Computed values

gas-phase dissociative ionization e⁻ + PH(NMe2) → P(NMe2) + H⁺ + 2 e⁻; r2SCAN-D4//ωB97X-D3(BJ) (remark: not checked against measurements); thermochemical reaction threshold ΔE(0 K) 16.79 eV
the gas-phase dissociative electron attachment e⁻ + SiMe2Et → SiMe2⁻ + C2H5; ωB97M-V//ωB97X-D3(BJ) (remark: not checked against measurements); thermochemical reaction threshold ΔE(0 K) 2.06 eV
electron-impact cracking of NHBr$_2$ gas to NBr$_2$⁺ + H + 2e⁻; r2SCAN-D4//ωB97X-D3(BJ) (remark: not checked against measurements); thermochemical reaction threshold ΔE(0 K) 12.76 eV
the gas-phase dissociative ionization e⁻ + RhS → Rh⁺ + S + 2 e⁻; r2SCAN-D4//ωB97X-D3(BJ) (remark: not checked against measurements; an atom's spin-orbit lowering may be too small); thermochemical reaction threshold ΔE(0 K) 11.51 eV